Simulation summary

Compound  Space group  Functional  Remark  Formation energy [eV/atom]
K3YCl6  R-3  DFT-HSE06  -  -2.28
Ca₂BN₂F  Pnma, orthorhombic  DFT-r2SCAN  -  -2.10
Zn₂Ca₂Sr₃Ba₅  Imm2, orthorhombic  DFT-PBEsol  -  -0.04
Li₅Lu  C2/m, monoclinic  DFT-PBEsol  -  0.11
SnGe₄CSi₂  P1, triclinic  RPA@r2SCAN  -  0.18
RbCs₃Te₂Cl₈Br₄  P-4m2, tetragonal  DFT-r2SCAN  -  -1.46
IrCoTa₂Ge₂  Cmm2, orthorhombic  DFT-PBEsol  -  -0.21
In₂AuNi₂  P4/mbm, tetragonal  DFT-HSE06  doubtful: it includes the strain energy of another functional's geometry  -0.18